According to ωB97M-V//ωB97X-D3(BJ), gaseous Bi(OMe)⁺ (cation of: methoxobismuth) has a ground-state spin multiplicity of 2.
At the ωB97M-V//ωB97X-D3(BJ) level, gaseous V(OiPr)3⁻ (anion of: triisopropoxovanadium) shows a ground-state spin multiplicity of 4.
According to ωB97M-V//ωB97X-D3(BJ), gaseous RuF2(CO)2 (name: dicarbonyldifluororuthenium) (remark: a ground state's spin is unsure) has a ground-state spin multiplicity of 1.
At the ωB97M-V//ωB97X-D3(BJ) level, gaseous B(SH) (name: (sulfanyl)boron) shows a ground-state spin multiplicity of 1.
According to ωB97M-V//ωB97X-D3(BJ), gaseous Mo(EtCp)2 (name: bis(ethylcyclopentadienyl)molybdenum) has a ground-state spin multiplicity of 3.
According to ωB97M-V//PBE0-D3(BJ), gaseous RuOF (remark: a ground state's spin is unsure) has a ground-state spin multiplicity of 2.
According to ωB97M-V//ωB97X-D3(BJ), gaseous SiCl⁻ (anion of: chlorosilylidyne radical) has a ground-state spin multiplicity of 3.
According to ωB97M-V//ωB97X-D3(BJ), gaseous Mo(CH3)I3 has a ground-state spin multiplicity of 3.